Computed values

YGdS₂F₂ (P4mm) / hybrid DFT (HSE06) / calculated minimum direct band gap 2.25 eV